Computed values

Calculations on ilmenite-type ZnSnO3 (R-3) (+3.6% uniaxial strain along [0001]) with PBEsol yield a lowest optical phonon at the zone centre (negative if imaginary) of 104.0 cm⁻¹.
With BEEF-vdW, we obtain for the Ta-Cu compound Ta3Cu2 (I4/mmm) a lowest optical phonon at the zone centre (negative if imaginary) of 95.79 cm⁻¹.
With r2SCAN, we obtain for scandium aluminum silver selenide (Sc3Al2AgSe8) (R3m) a lowest optical phonon at the zone centre (negative if imaginary) of 50.10 cm⁻¹.
Calculations on RbK2LaCl6 (R3) with PBEsol yield a lowest optical phonon at the zone centre (negative if imaginary) of 51.79 cm⁻¹, a mean electronic relative permittivity of 2.463, a long-wavelength refractive index (mean over directions) of 1.569 and a birefringence (extraordinary less ordinary index) of -0.006.
Calculations on In3Ga2As5 (R3m) with r2SCAN yield a lowest optical phonon at the zone centre (negative if imaginary) of 34.87 cm⁻¹, a mean lattice thermal conductivity at 300 K of 15.84 W/(m K), a lattice thermal conductivity across the c axis at 300 K of 17.07 W/(m K) and a mean lattice thermal conductivity at 300 K with a single isotope of each element of 15.93 W/(m K).
With r2SCAN, we obtain for Ba2SrCu3O6 (C2/m) a lowest optical phonon at the zone centre (negative if imaginary) of 104.7 cm⁻¹.
With PBEsol, we obtain for copper indium oxide (Cu2InO4) (I41/a) (remark: doubtful) a lowest optical phonon at the zone centre (negative if imaginary) of 122.7 cm⁻¹.
With MACE-MPA-0 (machine-learned potential), we obtain for Sr2NiO2F2 (I4/mmm) a lowest optical phonon at the zone centre (negative if imaginary) of 100.7 cm⁻¹.
Calculations on rock-salt ZnO (under uniaxial strain of -1% in the [111] direction) with PBEsol+D4 yield a lowest optical phonon at the zone centre (negative if imaginary) of 243.4 cm⁻¹, a mean electronic relative permittivity of 5.382, a long-wavelength refractive index (mean over directions) of 2.320 and a birefringence (extraordinary less ordinary index) of -0.009. When unstrained ZnO (wurtzite, P63mc) is measured, the electronic permittivity is 3.75. When unstrained ZnO (zincite, P63mc) is measured, the refractive index is 2.013 (at 589 nm) and the size of the birefringence is 0.016 (at 589 nm, uniaxial positive).
With PBEsol, we obtain for Al3NPAs (P3m1) (external pressure of 4 GPa) a lowest optical phonon at the zone centre (negative if imaginary) of 67.35 cm⁻¹.
Calculations on PtCu3 (C2/m) with HSE06 yield a lowest optical phonon at the zone centre (negative if imaginary) of 91.54 cm⁻¹.
With HSE06, we obtain for sodium tin hydride (NaSnH) (Ama2) a lowest optical phonon at the zone centre (negative if imaginary) of 25.03 cm⁻¹.